Computed values

K31Ga11Te12 (potassium gallium telluride) [P3]
functional: r²SCAN
crystallographic density Dx: 2.54 g/cm3
energy relative to competing phases: 46 meV/atom
energy of cohesion: 2.42 eV/atom

Ag2ZnSiO4 [Pc]
functional: HSE06
magnetization M: 0.00 μB/atom

Na2TaW5N8 (sodium tantalum tungsten nitride) [P63/mmc]
functional: r²SCAN
bulk modulus B: 252 GPa

NaBaAgSiO4 [P213]
functional: r²SCAN
crystallographic density Dx: 4.77 g/cm3
energy relative to competing phases: 109 meV/atom
energy of cohesion: 5.05 eV/atom

intermetallic CoNi2Pt [P4/mmm]
functional: r²SCAN
crystallographic density Dx: 12.84 g/cm3
energy relative to competing phases: 14 meV/atom
energy of cohesion: 5.02 eV/atom
Fermi-level density of states: 0.90 per eV per atom

Ba4SrGe3 (barium strontium germanide) [I4/mcm]
functional: PBEsol
volume per atom: 35.4 Å³/atom

BaPtGe (barium platinum germanide) [P-6m2]
functional: r²SCAN
crystallographic density Dx: 8.44 g/cm3
energy of cohesion: 4.72 eV/atom
Fermi-level density of states: 0.891 per eV per atom

Pd2Ta5Mo2N6 [P3m1], (0001) surface
functional: RPBE
RPBE-calculated hydrogen adsorption energy ΔE_H*: -0.19 eV

RhPd2As6 (rhodium palladium arsenide) [P21/c]
functional: r²SCAN
E_f: -0.41 eV/atom

Ti2BO [Cmcm], compare: mixture
functional: PBEsol against the same mixture relaxed again
formation energy with respect to competing phases (PBEsol): 42 meV/atom

Ni8Pt8B (nickel platinum boride) [I4/mmm], (111) slab
functional: PET-MAD, on structures that it relaxed and DFT didn't
remark: on the B side of (111), O next to B, H to Ni and Pt
MLIP energy of adjacent coadsorbed H2O fragments (MLIP-relaxed structures): -1.71 eV

KLiTh2O5 (potassium lithium thorium oxide) [I4/mcm]
functional: r²SCAN
magnetization M: 0.00 μB/atom

HfSn3O8 (hafnium tin oxide) [Pmmm]
functional: r²SCAN
crystallographic density Dx: 7.50 g/cm3
energy of cohesion: 5.58 eV/atom

GaAsO4 [C2221]
functional: r2SCAN+rVV10
E_f: -1.67 eV/atom
observed: GaAsO4 (P3121): formation enthalpy = -240.6 kcal/mol (298 K)

CO2 [P42/mnm]
functional: r2SCAN+rVV10
theoretical band gap: 7.19 eV

MnAlGe (manganese aluminum germanide) [P4mm], (102) slab
functional: r²SCAN
surface energy per unit area: 1.32 J/m2